MACE-MPA-0 (machine-learned potential) predicts that AgSr2As (Fm-3m, #225) has a bulk modulus of 30 GPa.